[DFT-PBE] wurtzite SiC, input structure: wurtzite (B4) (remark: doubtful: it includes the strain energy of another functional's geometry): total energy with respect to the P63mc structure = 4.23 meV/atom
[DFT-PBE] MoN (F-43m) (remark: doubtful: it includes the strain energy of another functional's geometry): total energy with respect to the P63mc structure = 344.8 meV/atom
[revTPSS] sphalerite (ZnS) (remark: doubtful: it includes the strain energy of another functional's geometry): total energy with respect to the P63mc structure = -0.50 meV/atom
[DFT (LDA)] SnS2 (tin sulfide) (I-42d): total energy with respect to the P63mc structure = 154.6 meV/atom
[PET-MAD-S 1.6 (machine-learned potential)] CdS (R3m): total energy with respect to the P63mc structure = 0.27 meV/atom